formula & space group & method & calculated electronic band gap [eV] \\
\hline
In₄B₉N₁₃ & No. 187 & HSE06 & 0.91 \\